{"compound": "Al", "space_group": "Fm-3m", "system": "cleavage along a (111) plane doped with Be at Al sites, Be coverage 3.63 atoms nm⁻² or 1 per 4 primitive 1×1 cells, no net cell charge, cleavage through a 2.30 Å interlayer gap", "method": "RPBE on rescaled r2SCAN geometries", "remark": "not checked against measurements", "change in rigid work of separation per Be atom relative to the pure crystal [eV]": 0.28, "ideal cleavage strength (rigid separation, estimated at the opening where the r2SCAN stress peaks) [GPa]": 12.2, "relative change in maximum cleavage stress with respect to the pristine crystal, estimated at the separation where the r²SCAN traction peaks [%]": 12.6}